Simulation summary

compound & symmetry & case & theory & remark & result \\
\hline
Pb & Fm$\bar{3}$m & 1/2[1$\bar{1}$0](111) slip & PBEsol on r2SCAN geometries & not checked against measurements & unstable stacking fault energy (relaxed only along the normal) 140 mJ/m² \\
TiC & Fm$\bar{3}$m & 1/2[1$\bar{1}$0](110) slip, 2% biaxial tensile strain in the plane & r2SCAN & not checked against measurements & unstable stacking fault energy (relaxed only along the normal) 2178 mJ/m²; fraction of the slip at the energy's maximum (relaxed only along the normal) 0.5; greatest restoring stress (relaxed only along the normal) 23.73 GPa \\
InSb & F-43m & slip by 1/2[1-10] on (111), in the shuffle set, under 3% compressive strain along the plane's normal, counting the work against that constant stress & HSE06 on r2SCAN geometries & not checked against measurements; the cell has little or no gap & unstable stacking fault energy (relaxed only along the normal) 765 mJ/m² \\
GaNi & Pm$\bar{3}$m & shear displacement by [001] across the (110) plane & r2SCAN & not checked against measurements & unstable stacking fault energy (also relaxed sideways) 402 mJ/m²; fraction of the slip at the energy's maximum (also relaxed sideways) 0.73 \\
GaN & P6$_{3}$mc & 1/3[1$\bar{1}$00](0001) slip, glide set, n-type, free carriers 2×10²⁰ /cm³ & r2SCAN & not checked against measurements & unstable stacking fault energy (relaxed only along the normal) 1905 mJ/m²; fraction of the slip at the energy's maximum (relaxed only along the normal) 0.5; greatest restoring stress (relaxed only along the normal) 33.24 GPa; fault energy after the whole slip (relaxed only along the normal) 49.2 mJ/m² \\
AlTi & P4/mmm & 1/2[10$\bar{1}$](111) slip & LDA on r2SCAN geometries & not checked against measurements & unstable stacking fault energy (also relaxed sideways) 768 mJ/m² \\
Ru & Fm$\bar{3}$m & 1/2[1$\bar{1}$0](111) slip & PBEsol on r2SCAN geometries & not checked against measurements & unstable stacking fault energy (relaxed only along the normal) 1282 mJ/m² \\
CoSi$_{2}$ & Fm$\bar{3}$m & shear displacement by [100] across the (001) plane, interplanar spacing at the slip plane 1.36 Å, 2% biaxial compressive strain in the slip plane & PBEsol on r2SCAN geometries & not checked against measurements & unstable stacking fault energy (relaxed only along the normal) 2133 mJ/m² \\